First-principles data

formula	symmetry	method	result
rhombohedral HgIn$_4$P$_4$Se	R3m, no. 160	PET-OMat-S (machine-learned potential)	C$_{44}$ 22.11 GPa; Voigt-Reuss-Hill Poisson ratio ν$_{VRH}$ 0.292; v$_L$ (polycrystal) 4.130 km s⁻¹; polycrystalline transverse sound velocity 2.237 km s⁻¹; Debye temperature derived from elastic moduli 247.2 K
trigonal Ga$_2$AlPN$_2$	P3m1, no. 156	PET-OMat-S (machine-learned potential)	C$_{44}$ 61.31 GPa; Voigt-Reuss-Hill Poisson ratio ν$_{VRH}$ 0.258; Vickers hardness predicted by an empirical model 10.08 GPa; v$_L$ (polycrystal) 6.847 km s⁻¹; polycrystalline transverse sound velocity 3.913 km s⁻¹; Debye temperature derived from elastic moduli 533.2 K
hexagonal CaCuAs	P6$_3$/mmc, no. 194	r2SCAN	C$_{44}$ 38.82 GPa; Voigt-Reuss-Hill Poisson ratio ν$_{VRH}$ 0.218; v$_L$ (polycrystal) 5.228 km s⁻¹; polycrystalline transverse sound velocity 3.139 km s⁻¹; Debye temperature derived from elastic moduli 381.4 K
tetragonal IrRhPt$_4$Al$_6$	I4/mmm, no. 139	PET-OMat-S (machine-learned potential)	C$_{44}$ 75.09 GPa; Voigt-Reuss-Hill Poisson ratio ν$_{VRH}$ 0.349; v$_L$ (polycrystal) 4.380 km s⁻¹; polycrystalline transverse sound velocity 2.107 km s⁻¹; Debye temperature derived from elastic moduli 289.1 K